Simulation summary

| formula | symmetry | method | bulk modulus [GPa] |
|---|---|---|---|
| Pd6SnSb | P4/mmm | r2SCAN | 162 |
| CaTiN2 | Pna2_1, #33 | r2SCAN | 117 |
| BaFe(BO3)2 | P-1 | r2SCAN+U | 96 |
| CaYMg2 | P4/mmm | r2SCAN | 34 |
| Ca2RhIr3Ga4 | P-4m2, #115 | r2SCAN | 129 |
| Y5Mg3 | P4/mmm, #123 | r2SCAN | 43 |
| TmPtAs | P6_3/mmc, #194 | r2SCAN | 128 |
| CsRu2As2 | I4/mmm, #139 | r2SCAN | 43 |
| BaSr2MoN4 | Pmn2_1, #31 | r2SCAN | 72 |
| BaTi2Nb2O6 | P4/mmm, #123 | r2SCAN+U | 195 |
| LaZn5Al7 | Imm2, #44 | r2SCAN | 84 |
| TiMo2Sn | Ama2, #40 | r2SCAN | 194 |
| Ru2O5 | C2/m, #12 | r2SCAN | 125 |
| AuAs2 | C2/c, #15 | r2SCAN | 70 |
| Sr2MnCrO6 | P4/mmm, #123 | r2SCAN+U | 188 |
| Ca2LaSi4 | Immm | r2SCAN | 69 |
| Ba2Cu3O5 | Cmmm | r2SCAN | 105 |
| TiTa3V8 | P3m1 | r2SCAN | 196 |
| Nb3Ru4Zn | P4/mmm, #123 | r2SCAN | 245 |
| PuB12 | Fm-3m | r2SCAN | 224 |
| Zn4MnSe5 | Cm | r2SCAN | 62 |
| Cu3PtO6 | R3, #146 | r2SCAN | 204 |
| MnRh2Al8 | Immm | r2SCAN | 131 |
| Ni8Ge2B3 | Pmmn, #59 | r2SCAN | 217 |